First-principles data

DFT (PBEsol) gives TaNbS5 in C2 an alloy formation enthalpy from the C2/c parent compounds Ta2S5 and Nb2S5 of -0.744 meV atom⁻¹.